HfTiO4 (P-421m), (100) surface, 4.7 Å film by PBEsol → avg. NN distance rNN 1.855 Å, distance between the top and bottom atomic planes of the slab 4.243 Å, separation of the closest pair of atoms 1.815 Å